Simulation summary

Calculations on the (010) surface of Sc2MnNiO6 (P21/c) (10.7 Å film) with PBEsol+U (remark: not the ground state) yield an EA of 4.71 eV.